Calculated properties

Within r2SCAN, O in an interstitial site at the coincidence boundary between WSi2(110) (tetragonal) and SiC(111) (3C polytype, Si-terminated) (one solute per 0.71 nm² of interface, lattice-matched at 4:9 surface cells with a 0.2° twist, mismatch strain of -1.7% and -2.5% taken up by SiC) (remark: not checked against measurements; an idealized interface, with no sites tried inside the SiC) is found to have an interstitial-solute segregation energy to the WSi2 fracture surface from bulk WSi2 (negative for favorable segregation) of -4.94 eV.